At the HISS level, C on Hf's site near the interface of amorphous HfO2 on amorphous InGaZn4O7 (1.2 Å into the amorphous HfO2 from interface 1, at a site bonded to 5 O) (remark: one site in one model; a metastable level in HSE06; includes a wider rearrangement of the stack; the same calculation in HSE06 missed its lab check) shows a thermodynamic transition level ε(+1/0) relative to the valence band maximum of amorphous InGaZn4O7 of 1.46 eV.